Calculated properties

bare W(100), one impact of a neutral 8 eV He atom, incident along the normal, on a line that passes 1.18 Å from W at the top and 1.79 Å from W at the top, slab at 0 K, at the moment of the greatest force on the projectile / RPBE on r²SCAN geometries (remark: not checked against measurements; one trajectory, not a mean) / system potential energy measured from that of the unperturbed target and the free projectile: 5.22 eV
bare Pt(111) surface, one impact of a neutral 4 eV Xe atom, incidence angle 45° from the surface normal, impact parameters 1.31 and 1.61 Å to two top-layer Pt atoms, slab at 0 K, at peak force on the projectile / RPBE on r²SCAN geometries (remark: not checked against measurements; one trajectory, not a mean) / system potential energy measured from that of the unperturbed target and the free projectile: 2.29 eV
(2×1)-reconstructed silicon (100) surface with one fluorine atom bonded to each dimer atom, one impact of a neutral 25 eV H atom, incident along the normal, on a line that passes 1.31 Å from Si 2.5 Å below the top and 0.63 Å from Si 3.9 Å below the top, slab at 0 K, at the moment of the greatest force on the projectile / PBEsol on r²SCAN geometries (remark: not checked against measurements; one trajectory, not a mean) / system potential energy measured from that of the unperturbed target and the free projectile: 18.09 eV